We ran HISS on the (010) surface of Mg3ZnO4 [Cm] (6.6 Å film) and found that its computed lowest direct band-gap energy E_dir is 4.949 eV.
Experimentally, Pt (Fm-3m) has a mean surface energy of 2.28 J/m² (polycrystal). We ran TM on the (10-10) surface of Pt [P63/mmc] (9.5 Å film) (remark: doubtful: it includes the strain energy of another functional's geometry) and found that its surface energy is 1.82 J/m2.